formula, space group, method, K0 [GPa]
ordered CdS0.75Se0.25, P3m1, Stillinger-Weber (force field), 59
InGa5As6, P3m1, MACE-MPA-0+D3(BJ) (machine-learned potential), 69
Ni2CuInBi, P3m1, SevenNet-0 (machine-learned potential), 73
InGaNSb, R3m, PET-OMat-S (machine-learned potential), 60